Simulation summary

We ran PET-MAD, in a cluster expansion on structures that the potential relaxed and DFT didn't on BiSn$_5$Se$_6$ (bismuth tin selenide) [Amm2] (pair: Bi Sn) and found that its anti-site defect concentration at T = 1000 K (MLIP-trained CE) is 83.3 % and its E$_{ord}$ (MLIP-CE) is 1 meV/atom.
We ran PET-OMat, in a cluster expansion on structures that the potential relaxed and DFT didn't on Nd7B8C8TeSeS3 [Aea2] (pair: Se Te) and found that its anti-site defect concentration at T = 1000 K (MLIP-trained CE) is 50 % and its E$_{ord}$ (MLIP-CE) is 1 meV/atom.